Computed values

1. CaOs2Ge2 in I4/mmm: r2SCAN mean formation energy of a set of vacancies 1.76 eV
2. rhombohedral V₁₂Co₈ZnSi₃ in R3̄m, No. 166: r2SCAN mean formation energy of a set of vacancies 2.27 eV
3. hexagonal MnNi₃ in P6₃/mmc, No. 194: r2SCAN mean formation energy of a set of vacancies 1.79 eV
4. rhombohedral Ba₄PdPt₃Si₄ in R3, No. 146: r2SCAN mean formation energy of a set of vacancies 2.14 eV
5. tetragonal Ti₃W₂NiCu₃ in I4mm, No. 107: r2SCAN mean formation energy of a set of vacancies 1.80 eV
6. cubic ScTi₃Ni₁₂ in Im3̄m, No. 229: r2SCAN mean formation energy of a set of vacancies 1.97 eV
7. Nb12NiSi5 in I422: r2SCAN mean formation energy of a set of vacancies 2.93 eV
8. orthorhombic MoIr in Pmma, No. 51: r2SCAN mean formation energy of a set of vacancies 3.08 eV
9. hexagonal BaZnGe in P6̄m2, No. 187: r2SCAN mean formation energy of a set of vacancies 1.71 eV
10. rhombohedral NbMnCo₃Si in R3m, No. 160: r2SCAN mean formation energy of a set of vacancies 2.01 eV
11. WRh in Pmma: r2SCAN mean formation energy of a set of vacancies 2.95 eV
12. CaNiAl2 in Cmcm: r²SCAN+rVV10 mean formation energy of a set of vacancies 1.89 eV
13. tetragonal ScHfSi in P4/nmm, No. 129: r2SCAN mean formation energy of a set of vacancies 2.29 eV
14. orthorhombic Y₂NiSi₃ in Fddd, No. 70: PBEsol mean formation energy of a set of vacancies 2.42 eV
15. rhombohedral ZrAl in R3̄m, No. 166: r2SCAN mean formation energy of a set of vacancies 1.99 eV
16. Co4Ni5Al in Cmmm: r2SCAN mean formation energy of a set of vacancies 1.54 eV
17. Y2Zn16Al in R3m: r2SCAN mean formation energy of a set of vacancies 0.65 eV
18. orthorhombic Ta₃Ni₄Si₂ in Cmcm, No. 63: r2SCAN mean formation energy of a set of vacancies 2.25 eV
19. orthorhombic Sc₂ZrGe₃ in Cmcm, No. 63: r2SCAN mean formation energy of a set of vacancies 1.90 eV
20. orthorhombic SmThGe₂ in Cmcm, No. 63: PBEsol mean formation energy of a set of vacancies 2.62 eV
21. orthorhombic LaMg₁₀Ag₂ in Fmmm, No. 69: r2SCAN mean formation energy of a set of vacancies 1.08 eV
22. YNiSi in P63/mmc: r2SCAN mean formation energy of a set of vacancies 2.27 eV
23. Ti3WAl2 in P-3m1: r2SCAN mean formation energy of a set of vacancies 2.28 eV
24. trigonal MnFe₂Co₃ in P3̄m1, No. 164: r2SCAN mean formation energy of a set of vacancies 2.26 eV